{"formula": "Ho6HfTa5N12", "sg": "No. 189", "xc": "r²SCAN", "ΔH_f [eV per atom]": -1.74}
{"formula": "ZnMnTi2O6", "sg": "R3", "xc": "r2SCAN+U", "ΔH_f [eV per atom]": -2.75}
{"formula": "SmPt3S4", "sg": "No. 223", "xc": "r²SCAN", "ΔH_f [eV per atom]": -1.02}
{"formula": "KSi2P3", "sg": "C2/c", "xc": "r²SCAN", "ΔH_f [eV per atom]": -0.44}